Task: estimate the ωB97M-V//r2SCAN+rVV10 result for Mo(CO)6 adsorbed on a full inhibitor layer of 2,2,6,6-tetramethyl-3,5-heptanedione (enol) (bound by Hthd + NH2* → C11H19O2* + NH3; 1.7 per nm²), less one molecule per cell, on amorphous Si3N4 with 4.3 NH2 and 4.3 NH per nm² (1.16 nm² cell) (remark: not checked against measurements; one patch of a glass that a learned potential made; the reference layer relaxed to a lower form; the slab has a lower form).
Answer: molecular adsorption energy (negative if bound) -0.74 eV

Q: What does rev-vdW-DF2//r2SCAN+rVV10 give for H2 adsorbed on a full inhibitor layer of aniline (bound by aniline + OH* → C6H6N* + H2O; 4.5 per nm²) on amorphous Al₂O₃ surface bearing 7.2 OH groups per nm² (A = 1.11 nm² per cell) (remark: r2SCAN+rVV10 missed its lab check on layers' densities and losses; one patch of a glass that a learned potential made; the slab has a lower form)?
A: The molecular adsorption energy (negative if bound) is -0.05 eV.